Simulation summary

formula & system & theory & remark & C_Q(⁷¹Ga) [MHz] \\
\hline
low-density non-crystalline InGaZnO$_{4}$ (mass density 4.75 g/cm³) & Ga atom (bonded to 4 O; 2.46 Å from the defect) at an O vacancy holding two H (charge +2; as one H on metal and a hydroxyl; the missing O was bonded to 2 In and 1 Zn; nearest metals In at 2.0 Å, Zn at 2.5 Å, Zn at 2.8 Å, Zn at 3.7 Å and Ga at 4.0 Å) & HSE06 on r2SCAN geometries & such values missed their lab check; a learned potential made the glass; includes a lasting rearrangement of the glass & 22.3 \\